Calculations on SnPb3SSe2Te in Pmmm with DFT (LDA) (remark: doubtful: the cell and its end members may not have kept one structure) yield a Pb4SSe2Te–Sn4SSe2Te mixing energy (Pmmm endmembers as reference) of -4.073 meV atom⁻¹.